formula, space group, case, functional, remark, result, experiment
Rb₂TaNbO₆, "Imm2, orthorhombic", "+1.12% shear, axes [010] and [100]", WC, doubtful, hole effective mass m_h* harmonically averaged over directions 1.583 m0, -
C₄H₁₂Si, "Pnma, orthorhombic", at 6 GPa, r2SCAN+D4, -, hole effective mass m_h* harmonically averaged over directions 1.356 m0, -
Ca₂NbBiO₆, "R3, rhombohedral", -, DFT (PBEsol), -, hole effective mass m_h* harmonically averaged over directions 1.257 m0; median optical transition energy 6.018 eV, -
SrCu₆F₈, "R3̄, rhombohedral", +1.5% (0001) biaxial strain, r2SCAN meta-GGA, doubtful, hole effective mass m_h* harmonically averaged over directions 5.330 m0, -
BaBi₂S₄, "Cmcm, orthorhombic", -, DFT (PBEsol), doubtful, hole effective mass m_h* harmonically averaged over directions 0.355 m0, -
C₇H₃ClN₂O₂, "P1̄, triclinic", at 6 GPa, r2SCAN+D3(BJ)-ATM, doubtful, hole effective mass m_h* harmonically averaged over directions 3.278 m0, -
C5H5FBrN, P21/m, at 1.5 GPa, rVV10, -, hole effective mass m_h* harmonically averaged over directions 1.934 m0, -
Cu2ScAlSe4, I-42m, -, r2SCAN meta-GGA, -, hole effective mass m_h* harmonically averaged over directions 1.024 m0, -
CaBSbO₅, "P3₁21, trigonal", -, LAK, doubtful, hole effective mass m_h* harmonically averaged over directions 1.743 m0, -
BaSrTl2I6, R3, +1.5% uniaxial strain along [0001], DFT (PBEsol), -, hole effective mass m_h* harmonically averaged over directions 0.846 m0; median optical transition energy 5.527 eV; E_strain 0.153 meV atom⁻¹; uniaxial stress σ (positive in tension) 0.081 GPa, -
Sn3Br2I4, P-3m1, -, SOGGA, -, hole effective mass m_h* harmonically averaged over directions 3.228 m0, -
lithium hexafluorostannate, "R3, rhombohedral", lattice parameters set to Li₂PbF₆ values, HSE06 hybrid DFT, doubtful, hole effective mass m_h* harmonically averaged over directions 7.501 m0, -
NiAs-type magnesium telluride, -, -, GLLB-SC, -, hole effective mass m_h* harmonically averaged over directions 0.367 m0, -
C₆BrI₂N₃O₆, "C2, monoclinic", -, rVV10, -, hole effective mass m_h* harmonically averaged over directions 1.725 m0, -
F, I-43m, -, GLLB-SC, "doubtful: the pseudopotential, basis or grid may have caused an error", hole effective mass m_h* harmonically averaged over directions 1.710 m0, -
CsRb₂PO₄, "I4̄2m, tetragonal", -, SCAN, doubtful, hole effective mass m_h* harmonically averaged over directions 4.810 m0, -
SrBi₂S₄, "R3̄m, rhombohedral", -, r2SCAN+D4, -, hole effective mass m_h* harmonically averaged over directions 0.914 m0, -
SnGeO₃, "R3̄, rhombohedral", [112̄0] axis strained uniaxially by +2%, r2SCAN+rVV10, -, hole effective mass m_h* harmonically averaged over directions 0.501 m0; E_strain 3.084 meV atom⁻¹; uniaxial stress σ (positive in tension) 3.561 GPa, -
MgLa2HfO6, R-3, -, r2SCAN meta-GGA, -, hole effective mass m_h* harmonically averaged over directions 1.115 m0, -
InGaS₃, "P6₁, hexagonal", at 3 GPa, DFT (PBEsol), doubtful: two programs disagree under PBEsol, hole effective mass m_h* harmonically averaged over directions 1.369 m0, -
In5GaAlN7, R3m, -0.5% uniaxial strain along [0001], r2SCAN meta-GGA, doubtful, hole effective mass m_h* harmonically averaged over directions 0.688 m0, -
ScAlBr₆, "Fm3̄m, cubic", lattice parameters set to ScGaBr₆ values, MS2, doubtful, hole effective mass m_h* harmonically averaged over directions 1.104 m0, -
H₄Hg₂N₂BrCl, "Pmm2, orthorhombic", "+2.4% (001) biaxial strain, out-of-plane dimension fixed", DFT (PBEsol), doubtful, hole effective mass m_h* harmonically averaged over directions 0.853 m0, -
GaAlN2, C2/m, -, r2SCAN meta-GGA, -, hole effective mass m_h* harmonically averaged over directions 0.640 m0, -
PdGeS₂Se, "C2/m, monoclinic", +1.5% (010) biaxial strain, r2SCAN+rVV10, -, hole effective mass m_h* harmonically averaged over directions 1.383 m0; E_strain 1.035 meV atom⁻¹; average in-plane stress (tensile positive) 0.593 GPa, -
CaGe₂S₃, "I4/mmm, tetragonal", -, r2SCAN meta-GGA, -, hole effective mass m_h* harmonically averaged over directions 0.099 m0, -
C₁₂H₄F₄Cl₂O₂, "P1̄, triclinic", -, r2SCAN+D3(BJ), -, hole effective mass m_h* harmonically averaged over directions 2.222 m0; G_H 3.55 GPa; Hill Young's modulus E_H 9.59 GPa; polycrystalline Poisson's ratio ν (Hill average) 0.349, -
C₁₉H₁₄F₆N₂, "P1̄, triclinic", at 1 GPa, rVV10, doubtful, hole effective mass m_h* harmonically averaged over directions 3.832 m0, -
Li4SiGeS6, P1, -, MS2, doubtful, hole effective mass m_h* harmonically averaged over directions 2.209 m0, -
orthorhombic tin selenide, "Pnma, orthorhombic", -, rev-vdW-DF2, -, hole effective mass m_h* harmonically averaged over directions 0.266 m0, "hole mass = 0.15 m_e (orthorhombic, distorted NaCl)"
C₂Cl₄N₃P, "Cmcm, orthorhombic", [001] axis strained uniaxially by -2%, rVV10, -, hole effective mass m_h* harmonically averaged over directions 1.714 m0; E_strain 1.025 meV atom⁻¹; uniaxial stress σ (positive in tension) -0.931 GPa, -
n = 2 Ruddlesden–Popper Sr₃Ti₂O₇, -, -3% (110) biaxial strain, r2SCAN meta-GGA, -, hole effective mass m_h* harmonically averaged over directions 1.403 m0; E_strain 25.89 meV atom⁻¹; average in-plane stress (tensile positive) -10.93 GPa, -